DFT results

r2SCAN+rVV10//rev-vdW-DF2 predicts that the elementary step Rh(CO)* + * → Rh* + CO* on Rh(100) (remark: the same calculation in rev-vdW-DF2 missed its lab check) has an activation barrier relative to the adsorbed reactant of 0.24 eV.